Calculated properties

GaSbO4 (No. 65), 121Sb Mössbauer spectrum | r2SCAN | Sb isomer shift δ (vs. InSb) 8.26 mm/s | antimony nuclear quadrupole coupling e²Qq -4.31 mm/s | Sb-site Vzz 9.83 ×10²¹ V/m² | electric field gradient asymmetry η at the antimony nucleus 0.90
Ti6Pd5Sb (Cmmm), 121Sb Mössbauer spectrum | r2SCAN | Sb isomer shift δ (vs. InSb) 1.95 mm/s | antimony nuclear quadrupole coupling e²Qq 6.59 mm/s | Sb-site Vzz -15.0 ×10²¹ V/m² | electric field gradient asymmetry η at the antimony nucleus 0.11
CoSbTe (No. 31), 121Sb Mössbauer spectrum | r2SCAN | Sb isomer shift δ (vs. InSb) -0.62 mm/s | antimony nuclear quadrupole coupling e²Qq -13.14 mm/s | Sb-site Vzz 30.0 ×10²¹ V/m² | electric field gradient asymmetry η at the antimony nucleus 0.10
Ba2Ca2Sb2F (No. 139), 121Sb Mössbauer spectrum | r²SCAN+rVV10 | Sb isomer shift δ (vs. InSb) 1.54 mm/s | antimony nuclear quadrupole coupling e²Qq 0.13 mm/s | Sb-site Vzz -0.29 ×10²¹ V/m² | electric field gradient asymmetry η at the antimony nucleus 0.00
Y3Cu3Sb4 (I-43d), 121Sb Mössbauer spectrum | r2SCAN | Sb isomer shift δ (vs. InSb) 1.21 mm/s | antimony nuclear quadrupole coupling e²Qq 7.29 mm/s | Sb-site Vzz -16.6 ×10²¹ V/m² | electric field gradient asymmetry η at the antimony nucleus 0.00
Sr5SbP2 (I4/mcm), 121Sb Mössbauer spectrum | r²SCAN+rVV10 | Sb isomer shift δ (vs. InSb) 1.40 mm/s | antimony nuclear quadrupole coupling e²Qq 1.12 mm/s | Sb-site Vzz -2.56 ×10²¹ V/m² | electric field gradient asymmetry η at the antimony nucleus 0.00
FeSnSbO6 (No. 163), 121Sb Mössbauer spectrum | r2SCAN | Sb isomer shift δ (vs. InSb) 7.86 mm/s | antimony nuclear quadrupole coupling e²Qq -2.10 mm/s | Sb-site Vzz 4.80 ×10²¹ V/m² | electric field gradient asymmetry η at the antimony nucleus 0.00
PrSbO4 (P21/c), 121Sb Mössbauer spectrum | r2SCAN | Sb isomer shift δ (vs. InSb) 8.06 mm/s | antimony nuclear quadrupole coupling e²Qq -3.24 mm/s | Sb-site Vzz 7.39 ×10²¹ V/m² | electric field gradient asymmetry η at the antimony nucleus 0.15
Ca4SiSb (P4/mmm), 121Sb Mössbauer spectrum | r2SCAN | Sb isomer shift δ (vs. InSb) 1.82 mm/s | antimony nuclear quadrupole coupling e²Qq -0.15 mm/s | Sb-site Vzz 0.35 ×10²¹ V/m² | electric field gradient asymmetry η at the antimony nucleus 0.00
MgNi2SbO6 (No. 146), 121Sb Mössbauer spectrum | r2SCAN | Sb isomer shift δ (vs. InSb) 7.35 mm/s | antimony nuclear quadrupole coupling e²Qq -0.94 mm/s | Sb-site Vzz 2.15 ×10²¹ V/m² | electric field gradient asymmetry η at the antimony nucleus 0.00
MgSbAsO6 (No. 163), 121Sb Mössbauer spectrum | r2SCAN | Sb isomer shift δ (vs. InSb) 8.06 mm/s | antimony nuclear quadrupole coupling e²Qq -2.98 mm/s | Sb-site Vzz 6.80 ×10²¹ V/m² | electric field gradient asymmetry η at the antimony nucleus 0.00
Y5PdSb2 (No. 62), 121Sb Mössbauer spectrum | r²SCAN+rVV10 | Sb isomer shift δ (vs. InSb) 1.76 mm/s | antimony nuclear quadrupole coupling e²Qq 2.49 mm/s | Sb-site Vzz -5.67 ×10²¹ V/m² | electric field gradient asymmetry η at the antimony nucleus 0.86
SrPtSb (No. 187), 121Sb Mössbauer spectrum | r²SCAN+rVV10 | Sb isomer shift δ (vs. InSb) 1.66 mm/s | antimony nuclear quadrupole coupling e²Qq 2.14 mm/s | Sb-site Vzz -4.89 ×10²¹ V/m² | electric field gradient asymmetry η at the antimony nucleus 0.00
Pt8Zn2Sb (No. 12), 121Sb Mössbauer spectrum | r2SCAN | Sb isomer shift δ (vs. InSb) 1.48 mm/s | antimony nuclear quadrupole coupling e²Qq 5.42 mm/s | Sb-site Vzz -12.4 ×10²¹ V/m² | electric field gradient asymmetry η at the antimony nucleus 0.41
LaYSb (No. 129), 121Sb Mössbauer spectrum | r²SCAN+rVV10 | Sb isomer shift δ (vs. InSb) 1.61 mm/s | electric field gradient asymmetry η at the antimony nucleus 0.00
Hf6CrSb2 (No. 189), 121Sb Mössbauer spectrum | r2SCAN | Sb isomer shift δ (vs. InSb) 2.36 mm/s | antimony nuclear quadrupole coupling e²Qq 0.24 mm/s | Sb-site Vzz -0.54 ×10²¹ V/m² | electric field gradient asymmetry η at the antimony nucleus 0.00
BaPt6Sb4 (I-42m), 121Sb Mössbauer spectrum | r2SCAN | Sb isomer shift δ (vs. InSb) 0.55 mm/s | antimony nuclear quadrupole coupling e²Qq 5.37 mm/s | Sb-site Vzz -12.2 ×10²¹ V/m² | electric field gradient asymmetry η at the antimony nucleus 0.65
FeTiSbO6 (P-31c), 121Sb Mössbauer spectrum | r2SCAN | Sb isomer shift δ (vs. InSb) 8.08 mm/s | antimony nuclear quadrupole coupling e²Qq -1.70 mm/s | Sb-site Vzz 3.88 ×10²¹ V/m² | electric field gradient asymmetry η at the antimony nucleus 0.00
CoCuSb2 (No. 164), 121Sb Mössbauer spectrum | r2SCAN | Sb isomer shift δ (vs. InSb) 0.31 mm/s | antimony nuclear quadrupole coupling e²Qq -4.77 mm/s | Sb-site Vzz 10.9 ×10²¹ V/m² | electric field gradient asymmetry η at the antimony nucleus 0.00
Pb4Sn2Sb2O13 (Imm2), 121Sb Mössbauer spectrum | r2SCAN | Sb isomer shift δ (vs. InSb) 8.32 mm/s | antimony nuclear quadrupole coupling e²Qq -3.09 mm/s | Sb-site Vzz 7.04 ×10²¹ V/m² | electric field gradient asymmetry η at the antimony nucleus 0.05
La2Au3Sb (No. 69), 121Sb Mössbauer spectrum | r2SCAN | Sb isomer shift δ (vs. InSb) 1.15 mm/s | antimony nuclear quadrupole coupling e²Qq 6.32 mm/s | Sb-site Vzz -14.4 ×10²¹ V/m² | electric field gradient asymmetry η at the antimony nucleus 0.01
Ca2AgSb (P4/mmm), 121Sb Mössbauer spectrum | r²SCAN+rVV10 | Sb isomer shift δ (vs. InSb) 0.81 mm/s | antimony nuclear quadrupole coupling e²Qq 6.53 mm/s | Sb-site Vzz -14.9 ×10²¹ V/m² | electric field gradient asymmetry η at the antimony nucleus 0.00
Hg2Tl6Sb (P-62m), 121Sb Mössbauer spectrum | r2SCAN | Sb isomer shift δ (vs. InSb) -1.43 mm/s | antimony nuclear quadrupole coupling e²Qq 2.06 mm/s | Sb-site Vzz -4.71 ×10²¹ V/m² | electric field gradient asymmetry η at the antimony nucleus 0.00
Cs3Rb2CuSb2 (R-3m), 121Sb Mössbauer spectrum | r²SCAN+rVV10 | Sb isomer shift δ (vs. InSb) 1.00 mm/s | antimony nuclear quadrupole coupling e²Qq 0.27 mm/s | Sb-site Vzz -0.61 ×10²¹ V/m² | electric field gradient asymmetry η at the antimony nucleus 0.00